[r2SCAN+rVV10] barium silver copper sulfide (Ba2AgCuS4) (space group #123) (remark: doubtful: it includes the strain energy of another functional's geometry): formation energy = -1.30 eV/atom
[evGW@r2SCAN] SnHf2SiO8 (space group #65): theoretical band gap = 4.49 eV
[HSE06] RbCdF2Br (space group P4mm): theoretical band gap = 4.16 eV
[LMBJ] Li2CdSiSe4 (space group #121): electron effective mass = 0.27 m_e